Simulation summary

| compound | symmetry | theory | nearest neighbours (Ir–B) [Å] | nearest neighbours (Sc–B) [Å] |
|---|---|---|---|---|
| B₄Ir₅Sc₂ | Fmmm, #69 | r2SCAN | 2.09 | 2.95 |